Simulation summary

Compound, Space group, System, Method, Volume [Å³ per atom]
InSn, No. 164, "SL with (m, n) = (4, 4)", r2SCAN, 26.7